Calculated properties

Calculations on Br4 O1 Os1 Tl1 (C2/m, no. 12) with the bands' velocities (r2SCAN, with PBEsol's spin-orbit correction) yield a plasma frequency ωp (r²SCAN, with any spin-orbit correction) of 1.68 eV.
With the bands' velocities (r2SCAN, with PBEsol's spin-orbit correction), we obtain for Ti2SiTe2 (R-3m) (spin-orbit: if heavy) a plasma frequency ωp (r²SCAN, with any spin-orbit correction) of 3.25 eV.
Calculations on As4 Sc7 Te3 (R-3m, no. 166) (spin-orbit: if heavy) with the bands' velocities (r2SCAN, with PBEsol's spin-orbit correction) yield a plasma frequency ωp (r²SCAN, with any spin-orbit correction) of 3.13 eV.
Calculations on Ga1 Li1 Pt1 (P-3m1, no. 164) (spin-orbit: if heavy) with the bands' velocities (r2SCAN, with PBEsol's spin-orbit correction) yield a plasma frequency ωp (r²SCAN, with any spin-orbit correction) of 6.55 eV.
With the bands' velocities (r2SCAN, with PBEsol's spin-orbit correction), we obtain for Hf4C3N (Pm-3m) (spin-orbit: if heavy) a plasma frequency ωp (r²SCAN, with any spin-orbit correction) of 5.00 eV.
Calculations on Bi1 In2 Te1 (P4/mmm, no. 123) (spin-orbit: if heavy) with the bands' velocities (r2SCAN, with PBEsol's spin-orbit correction) yield a plasma frequency ωp (r²SCAN, with any spin-orbit correction) of 5.58 eV.
Calculations on Bi1 Te2 Y2 (P4/nmm, no. 129) (spin-orbit: if heavy) with the bands' velocities (r2SCAN, with PBEsol's spin-orbit correction) yield a plasma frequency ωp (r²SCAN, with any spin-orbit correction) of 3.82 eV.
With the bands' velocities (r2SCAN, with PBEsol's spin-orbit correction), we obtain for Hf1 Pd8 (I4/mmm, no. 139) a plasma frequency ωp (r²SCAN, with any spin-orbit correction) of 4.89 eV.